{"compound": "beta-SnF2", "method": "r²SCAN+rVV10", "calculated band-gap energy [eV]": 3.62}
{"compound": "BaAu11Zn", "space_group": "C2/m, no. 12", "method": "r2SCAN meta-GGA", "ΔE_f [eV atom⁻¹]": -0.26}
{"compound": "Tb3Cu4Ge4", "space_group": "Immm, no. 71", "system": "(121) face", "method": "r2SCAN meta-GGA", "E_vac − E_F [eV]": 3.93}
{"compound": "YAg2In", "space_group": "Fm-3m", "method": "r²SCAN+rVV10", "surface energy weighted by Wulff facet area fractions [J m-2]": 1.383, "equilibrium morphology flatness": 1, "elongation of the equilibrium crystal habit": 1, "degree of sphericity of the equilibrium crystal habit": 0.98, "energy of formation of a 5 nm nanocrystal [eV atom⁻¹]": -0.200}
{"compound": "Zr2Ni2GaSb", "space_group": "R3m", "method": "r²SCAN+rVV10", "D_calc [g/cm3]": 7.63, "cohesive energy of the solid [eV atom⁻¹]": 5.40}
{"compound": "La16Pd31HgB32C16", "space_group": "I-42m, no. 121", "method": "r2SCAN meta-GGA", "ΔE_f [eV atom⁻¹]": -0.56}
{"compound": "TiNbGa", "space_group": "P63/mmc, no. 194", "system": "(11-20) face", "method": "the study of adsorption in HSE06 (starting from r²SCAN's structures)", "HSE06 ΔE_ads(O) [eV]": -2.912}
{"compound": "Zr3As", "space_group": "P42/n, no. 86", "method": "r2SCAN meta-GGA", "G-modulus [GPa]": 63, "Young's modulus E [GPa]": 161}
{"compound": "CsLuCdTe3", "space_group": "Cmcm, no. 63", "method": "r²SCAN+rVV10", "surface energy weighted by Wulff facet area fractions [J m-2]": 0.39, "dominant facet family's share of the equilibrium crystal shape (ECS) area [%]": 30, "equilibrium morphology flatness": 1.54, "elongation of the equilibrium crystal habit": 1.06, "degree of sphericity of the equilibrium crystal habit": 0.894, "energy of formation of a 5 nm nanocrystal [eV atom⁻¹]": -1.122}
{"compound": "ZnSiAsP", "space_group": "I212121, no. 24", "method": "HSE06 hybrid DFT", "calculated band-gap energy [eV]": 1.86}
{"compound": "Sr3Ag2In3", "space_group": "Cmcm", "system": "(010) surface", "method": "r2SCAN meta-GGA", "E_vac − E_F [eV]": 2.42}
{"compound": "Zn16PtSi15O48", "space_group": "P1, no. 1", "method": "HSE06 hybrid DFT", "calculated band-gap energy [eV]": 2.62}
{"compound": "ScInS3", "space_group": "Cmc21, no. 36", "method": "DD-RSH-CAM with spin-orbit coupling", "calculated DD-RSH-CAM minimum direct gap minus fundamental gap [eV]": 0.08}
{"compound": "corundum-type In2O3", "space_group": "R-3c", "method": "HSE06 hybrid DFT", "n-type Fermi surface complexity factor N_v*K* from HSE06": 1, "minimum eigenvalue of the electron effective mass tensor at the HSE06 level [mₑ]": 0.21, "m_e* (HSE06, heaviest direction) [mₑ]": 0.22, "assured electron complexity factor (HSE06)": 1, "assured HSE06 electron DOS effective mass [mₑ]": 0.21, "HSE06 minimum same-k energy spacing from the lowest conduction band to the next near the conduction band minimum (up to 5 eV) [eV]": 4.38}
{"compound": "α-AlF3", "space_group": "R-3c", "system": "no spin", "method": "r2SCAN meta-GGA", "calculated smallest valence-to-conduction band separation at the same k-point [eV]": 9.08, "expt.": "AlF3 (R-3c): band gap = 11.0 eV (approximate value)"}
{"compound": "Ag2MgGeTe4", "space_group": "I-4, no. 82", "method": "r2SCAN meta-GGA", "G-modulus [GPa]": 14, "Young's modulus E [GPa]": 37}
{"compound": "Sr4AuCd3", "space_group": "P4/mmm", "method": "r2SCAN meta-GGA", "D_calc [g/cm3]": 5.85, "energy above the convex hull of competing phases [meV per atom]": 23, "cohesive energy of the solid [eV atom⁻¹]": 2.16, "density of states at the Fermi energy [per eV per atom]": 0.67}
{"compound": "In3GaN4", "space_group": "Cm", "method": "HSE06 hybrid DFT", "calculated band-gap energy [eV]": 1.01}
{"compound": "TlAg7Ga8O16", "space_group": "P1, no. 1", "system": "(120) face", "method": "r2SCAN meta-GGA", "surface energy γ [J m-2]": 0.95}
{"compound": "cubic LaAlO3", "method": "G0W0 with the Bethe-Salpeter equation (from r²SCAN)", "remark": "estimated for the indirect exciton, with the direct one at 5.29 eV", "calculated E_g^opt (G0W0+BSE) [eV]": 5.02, "expt.": "LaAlO3 (perovskite): band gap = 5.6 eV (d-state bandgap)"}
{"compound": "ordered Mg0.25Cd0.75S", "space_group": "Pmn21, no. 31", "system": "(210) face", "method": "r2SCAN meta-GGA", "surface energy γ [J m-2]": 0.47}
{"compound": "Er3CuAl3Ge2", "space_group": "P-62m, no. 189", "system": "(10-10) face", "method": "r2SCAN meta-GGA", "E_vac − E_F [eV]": 3.06}
{"compound": "L12 CrNi3", "method": "r2SCAN meta-GGA", "net magnetization [μB per atom]": 0.55}
{"compound": "Be4Te3Se", "space_group": "P-4m2", "method": "r²SCAN+rVV10", "volume per atom [Å3/atom]": 21.0}